Computed values

Compound	Symmetry	System	Theory	Result
Ba6Bi3O2	I4/mmm	-	r²SCAN+rVV10	bulk modulus K 35 GPa
orthorhombic Y2TiO5	Pnma	-	r²SCAN, of the electrons alone, at long wavelengths	birefringence δ 0.046; index of refraction 2.034
FeCo5Ga2	P4/mmm	double counting: fixed, bands: r2scan, kelvin: 600	r²SCAN+DMFT at 600 K with a fixed double counting, paramagnetic, with an assumed rate for phonons	DMFT-calculated specific electrical resistance at 600 K 169 μΩ·cm; DMFT thermopower in the paramagnetic state at 600 K -12 μV/K
InGaSnO5	P2/m	-	Boltzmann equation in r²SCAN	ratio of coherence conductivity κc to total lattice thermal conductivity κL at 300 K (BTE with the r2SCAN functional) 2.92 %; ratio of largest to smallest principal lattice thermal conductivity at 300 K from the phonon Boltzmann equation at the r²SCAN level 3.41; 300 K lattice thermal conductivity (LTC) in the lowest-κ direction from r2SCAN Boltzmann transport calculations 7.17 W/m·K; r2SCAN Boltzmann-equation mean phonon linewidth relative to frequency at 300 K 1.01 %; κl,avg at T = 300 K (r²SCAN) 14.1 W/m·K
NiGa5	I4/mcm	-	DFT (PBEsol)	magnetization M 0.00 Bohr magnetons per atom
Ga3SiCN3	Pm	-	DFT (r2SCAN)	static k value 10.1
Ce2Co15Al2	R-3m	-	DFT (r2SCAN)	shear modulus 52 GPa; Young modulus 139 GPa
ordered Ge0.125Si0.875O2	Immm	-	DFT (r2SCAN)	bulk modulus K 302 GPa
Ca4Nb2O9	P-3c1	-	DFT (r2SCAN)	shear modulus 53 GPa; Young modulus 141 GPa
Y2Zr2N3	R-3m	spin-orbit: if heavy	anisotropic Eliashberg theory in r²SCAN	anisotropic Eliashberg Tc with the r2SCAN functional (incl. SOC correction, if any) 6.1 K
rock-salt zirconium nitride	-	spin-orbit: if heavy	DFT (r2SCAN)	logarithmic average phonon frequency ω_log in r2SCAN, including any spin-orbit correction 29.4 meV; clean-limit London penetration depth (r2SCAN, with any spin-orbit correction) 30 nm; coherence length ξ of the defect-free superconductor from r2SCAN, with any correction for spin-orbit interaction 56 nm; r2SCAN pairing gap variation over the Fermi surface, with spin-orbit correction if any 46 %; λ⟨ω²⟩ (r2SCAN, with any SOC correction) 1221 meV²
SrV4O9	P4/n	-	DFT (r2SCAN)	shear modulus 39 GPa; Young modulus 95 GPa
Sc2RhB6	Pbam	-	DFT (r2SCAN)	calculated density 4.98 g/cc; formation energy with respect to competing phases -50 meV atom⁻¹; cohesive energy of the solid 6.41 eV/atom; DOS(EF) 0.30 per eV per atom
Ga2AlN3	Cmc2_1	-	MPB, on r²SCAN with the gap of HSE06	minimum center-to-center spacing of two waveguides at a wavelength of 532 nm 790 nm
MgPd2In3	P-4m2	-	DFT (r2SCAN)	average volume per atom 21.5 Å³ per atom
GeSiTe3	P21/c	-	r²SCAN+D4	shear modulus 10 GPa; Young modulus 24 GPa